AlVO4 [P2/c] by r2SCAN (remark: doubtful) -> directionally averaged hole effective mass (harmonic mean) 1.044 m₀
orthorhombic barium calcium zinc germanide (BaCaZn$_2$Ge$_2$) [Imm2] by PBEsol -> D(E) averaged from about 0.4 eV below to about 0.4 eV above E$_F$ 0.300 states/eV per atom, G$_H$ 31.31 GPa, Hill Young's modulus E$_H$ 77.67 GPa, highest zone-center phonon frequency of the computed cell 234.4 cm-1, alloy formation enthalpy from the P63/mmc parent compounds BaZnGe and CaZnGe 32.33 meV atom⁻¹, Poisson's ratio from the Hill-averaged bulk and shear moduli 0.240